RPBE//rev-vdW-DF2 gives the reaction Ru(tmm)(CO)3* → Ru(CH2C(CH)CH2)(CO)3* + H* on Ru(10-15) (tmm: trimethylenemethane) (remark: this method puts whole depositions too far uphill) a ΔE_rxn (species adsorbed separately) of -0.69 eV. r²SCAN+rVV10 predicts that single Al atom on suspended single-layer 1H-WS2 with one V_S in the top face (where it lands from below) (remark: this method missed its lab check) has a z coordinate relative to the sheet's mid-plane of -3.34 angstrom.